crystal	space group	system	functional	paramagnet's gap by DMFT [eV]	experiment
perovskite-type CdVO3	-	double counting: following, kelvin: 600	r2SCAN+DMFT at 600 K, paramagnetic	0.0	-
YCo3B2	P6/mmm	double counting: fixed, kelvin: 600	r2SCAN+DMFT at 600 K with a fixed double counting, paramagnetic	0.0	YCo3B2 (P6/mmm): band gap = 0 eV (a metal, no gap)
CsTi3O6	C2/m	double counting: fixed, kelvin: 600	r2SCAN+DMFT at 600 K with a fixed double counting, paramagnetic	0.0	-
pyrochlore La2Ir2O7	-	double counting: following, kelvin: 600	r2SCAN+DMFT at 600 K, paramagnetic	0.0	-